Ir2HfIn [I4/mmm, no. 139] | r2SCAN, for its lowest face | surface energy: 1.73 J/m² | work function: 4.40 eV
Hf6BeGe2 [P-62m] | r2SCAN, for its lowest face | surface energy: 2.02 J/m² | work function: 4.12 eV